DFT results

| Compound | Symmetry | Case | measured | Method | Electron affinity [eV] |
|---|---|---|---|---|---|
| Pb4Se3S | - | atomically thin sheet | - | HSE06@PBE | 2.9 |
| Hg2SeTe | Pmc21 | (110) surface, 7.7 Å film | - | PBEsol | 4.5 |
| HfO2 | Pca21 | (100) surface, 10.4 Å film | HfO2 (phase not stated): electron affinity = 2.5 eV | PBE | 3.1 |
| BiSb (bismuth antimonide) | R3m | (11-20) facet, 11.2 Å thick | - | PBE | 4.3 |
| θ-Al2O3 | C2/m | (100) surface, 17.2 Å film | Al2O3 (amorphous): electron affinity = 3 eV | WC | 2.7 |
| WMoSe3Te | C2/m | sheet, 2 layers | - | vdW-DF2 | 3.8 |
| hexagonal-diamond Ge | - | (11-20) facet, H-passivated thin film, t = 10.0 Å | - | PBEsol | 3.4 |
| NaLi2H3 (sodium lithium hydride) | P-3m1 | (10-10) facet, 5.3 Å thick | - | HSE06@PBE | 1.8 |